DFT results

| Formula | Space group | System | Functional | Remark | Net spin on the atom (in its Voronoi cell) [electrons] |
|---|---|---|---|---|---|
| anatase TiO2 | I41/amd | Cr on Ti's site, charge +2, spin 1, about Cs symmetry, nucleus: Ti with 6 O at 1.86 to 2.02 Å, 3.0 Å from the atom with the most spin, mean of 2 alike | PBEsol on HSE06 geometries | a lower, rearranged state exists; the ground state is unsure; not a gapped ground state in this method | 0.011 |
| gallium arsenide | - | interstitial tungsten atom (W_i), charge +2, spin 1, about C3v symmetry, nucleus: Ga with 4 As at 2.38 to 2.53 Å and 1 W at 2.69 Å, 2.69 Å from the atom with the most spin, mean of 3 alike | PBEsol on HSE06 geometries | - | 0.035 |
| MgO | Fm-3m | B on Mg's site next to Ti on Mg's site, charge 0, spin 3/2, about C1 symmetry, nucleus: Ti with 6 O at 2.08 to 2.26 Å, part of the defect and with the most spin | PBEsol on HSE06 geometries | a state with opposed spins is lower; the ground state is unsure | 1.573 |
| hexagonal La2O3 | P-3m1 | N on O's site next to Zr on La's site, charge +1, spin 1/2, on the O site with 6 La at a mean 2.73 Å, about C1 symmetry, nucleus: La with 6 O at 2.36 to 2.76 Å and 1 N at 2.81 Å, 2.81 Å from the atom with the most spin | r²SCAN on HSE06 geometries | this charge is never the stable one | 0.014 |
| zinc-blende SiGe | F-43m | P on Ge's site next to Sb on Si's site, an ordered alloy, charge +1, spin 1/2, about C3v symmetry, nucleus: Si with 4 Ge at 2.40 Å, 10.25 Å from the atom with the most spin, mean of 3 alike | r²SCAN on HSE06 geometries | - | 0.009 |
| monoclinic hafnium oxide | - | copper-calcium pair (Cu_i–Ca_Hf), charge +2, spin 1/2, about C1 symmetry, nucleus: Hf with 7 O at 2.05 to 2.21 Å, 3.54 Å from the atom with the most spin, mean of 2 alike | DD-PBE0 on HSE06 geometries | - | -0.004 |
| Si2N2O | Cmc21 | N on O's site next to N on O's site, charge -1, spin 1/2, about Cs symmetry, nucleus: Si with 1 O at 1.62 Å and 3 N at 1.72 Å, 4.17 Å from the atom with the most spin, mean of 2 alike | DD-PBE0 on HSE06 geometries | this charge is never the stable one | 0.003 |
| zircon-type hafnium silicate | - | vanadium at the hafnium position, charge -2, spin 3/2, about C2v symmetry, nucleus: Si with 4 O at 1.60 to 1.64 Å, 3.73 Å from the atom with the most spin, mean of 2 alike | DD-PBE0 on HSE06 geometries | - | 0.005 |